MEAM (force field) predicts that NiCu(10-11) surface (R-3m, no. 166) (8.5 Å film) has a specific surface energy of 1.51 J/m^2. GGA-PBEsol gives the Sr_La^{0} defect in SrLaPSe (R3m, no. 160) (28-atom cell, from the pure elements) an E_f of 1.66 eV.